Simulation summary

[HSE] wurtzite zinc oxide, Ag_Zn-F_O associate, charge +1, spin 1/2, about Cs symmetry, nucleus: Zn with 4 O at 1.96 to 1.99 Å, 3.25 Å from the atom with the most spin, mean of 2 alike (remark: the isotropic part lacks core polarization): ⁶⁷Zn A-tensor principal value closest to zero = -4.60 MHz, middle ⁶⁷Zn A-tensor principal value (ordered by magnitude) = -4.79 MHz, ⁶⁷Zn A-tensor principal value (largest by magnitude) = -5.94 MHz